DFT results

compound & case & functional & remark & A_iso(⁶⁷Zn) [MHz] & ⁶⁷Zn HFC tensor principal value of least magnitude [MHz] & ⁶⁷Zn hyperfine coupling Ayy (intermediate-magnitude principal value) [MHz] & ⁶⁷Zn hyperfine coupling Azz (largest-magnitude principal value) [MHz] \\
\hline
amorphous InGaZnO4 generated with a cooling rate of 270 K/ps & Zn atom (neighbours O at 1.96, 2.03, 2.05 and 2.07 Å; H at 1.74 Å; nearest metal Zn at 2.74 Å; 1.74 Å from the defect) at interstitial H (charge 0; as H on metal; nearest metals Zn at 1.7 Å, In at 2.1 Å, Ga at 2.7 Å, Zn at 2.8 Å and Ga at 3.0 Å) & r2SCAN meta-GGA & a learned potential made the glass; the structure isn't a minimum in HSE06; the isotropic part lacks core polarization; this form is never the stable one in HSE06 & -26.4 & -10.0 & -31.3 & -37.9 \\